Simulation summary

According to HISS, the (100) surface of Au5Ag2Cu (I4/mmm) (10.0 Å film) (remark: doubtful) has an average DOS within approximately ±0.2 eV of the Fermi level of 0.229 states/eV per atom. At the r²SCAN+SOC level, the (001) surface of Fe3Co2 (I4/mmm) (7.0 Å film) shows an average DOS within approximately ±0.2 eV of the Fermi level of 0.903 states/eV per atom, a largest on-site spin moment of 3.204 μ_B and a magnitude of the largest atomic orbital magnetic moment of 0.090 μ_B. According to v2-sregTM, ReB2-type RuB2 (P6_3/mmc) has an average DOS within approximately ±0.2 eV of the Fermi level of 0.374 states/eV per atom. At the DFT (LDA) level, the (110) surface plane of TiCu2Ga (Fm-3m) (6.3 Å film) shows an average DOS within approximately ±0.2 eV of the Fermi level of 0.764 states/eV per atom. At the DFT-r2SCAN level, the (101) surface of EuRu2As2 (I4/mmm) (7.7 Å film) shows an average DOS within approximately ±0.2 eV of the Fermi level of 1.024 states/eV per atom, a near-E_F spin polarization of 41.04 % and a largest on-site spin moment of 6.483 μ_B. According to r²SCAN+rVV10, the (11-20) surface plane of HfCu2 (P6/mmm) (10.6 Å film) has an average DOS within approximately ±0.2 eV of the Fermi level of 0.717 states/eV per atom. At the vdW-DF3-opt2 level, the (100) surface of Mg2La2Sb2N (I4/mmm) (9.1 Å film) shows an average DOS within approximately ±0.2 eV of the Fermi level of 0.349 states/eV per atom. According to SOGGA, the (100) surface plane of Pt2CuZn (I4/mmm) (7.9 Å film) has an average DOS within approximately ±0.2 eV of the Fermi level of 0.471 states/eV per atom. At the DFT-HSE06 level, the (0001) surface plane of Cu (R-3m) (12.4 Å film) shows an average DOS within approximately ±0.2 eV of the Fermi level of 0.249 states/eV per atom. According to DFT-r2SCAN, UAg2Tl2Se4 (C2/m) has an average DOS within approximately ±0.2 eV of the Fermi level of 0.203 states/eV per atom, a near-E_F spin polarization of 99.97 % and a largest on-site spin moment of 2.160 μ_B. At the r²SCAN+SOC level, the (100) surface plane of RhAu3Cu4 (C2/m) (6.0 Å film) (remark: doubtful) shows an average DOS within approximately ±0.2 eV of the Fermi level of 0.440 states/eV per atom. At the BEEF-vdW level, the (100) surface plane of PdCuGa (I4mm) (6.2 Å film) shows an average DOS within approximately ±0.2 eV of the Fermi level of 0.470 states/eV per atom. According to DFT-PBEsol, the (010) surface plane of Hf2PtGe2 (C2/m) (4.0 Å film) has an average DOS within approximately ±0.2 eV of the Fermi level of 0.680 states/eV per atom. At the DFT-r2SCAN level, the (010) surface plane of Co2Ag3Al3 (Cm) (4.3 Å film) shows an average DOS within approximately ±0.2 eV of the Fermi level of 0.368 states/eV per atom, a near-E_F spin polarization of -15.05 % and a largest on-site spin moment of 1.985 μ_B. According to r²SCAN+SOC, the (100) surface plane of Pd3InSn2 (Cmcm) (12.2 Å film) has an average DOS within approximately ±0.2 eV of the Fermi level of 0.454 states/eV per atom. At the r²SCAN+rVV10 level, the (100) surface plane of Rh8In (I4/mmm) (8.1 Å film) shows an average DOS within approximately ±0.2 eV of the Fermi level of 1.691 states/eV per atom. At the HISS level, the (10-10) surface of MgIr2 (P63/mmc) (13.4 Å film) shows an average DOS within approximately ±0.2 eV of the Fermi level of 0.547 states/eV per atom. At the r²SCAN+D4 level, the (11-20) surface plane of LaAg2Zn (R-3m) (11.4 Å film) shows an average DOS within approximately ±0.2 eV of the Fermi level of 0.779 states/eV per atom. At the DFT-PBEsol level, the (11-20) surface plane of Ba2Pd6GeAs (R-3m) (10.0 Å film) shows an average DOS within approximately ±0.2 eV of the Fermi level of 0.337 states/eV per atom. According to DFT-PBEsol, the (100) surface plane of Au3Sn4 (C2/m) (3.8 Å film) has an average DOS within approximately ±0.2 eV of the Fermi level of 0.652 states/eV per atom. According to HISS, the (10-10) surface plane of CaAg2Ga (R-3m) (3.9 Å film) has an average DOS within approximately ±0.2 eV of the Fermi level of 0.356 states/eV per atom. At the DFT-PBEsol level, the (110) surface plane of tetragonal YSi2 (13.8 Å film) shows an average DOS within approximately ±0.2 eV of the Fermi level of 0.467 states/eV per atom. According to DFT-PBEsol, the (10-10) surface of Zr6SiSb2 (P-62m) (6.5 Å film) has an average DOS within approximately ±0.2 eV of the Fermi level of 1.023 states/eV per atom. According to DFT-r2SCAN, a (10-10) film of Ti3In (about 10 Å thick) (remark: doubtful: the cells may differ in a second way, such as a distortion that only some of them made, so their differences needn't come from the stated change) has an average DOS within approximately ±0.2 eV of the Fermi level of 1.329 states/eV per atom.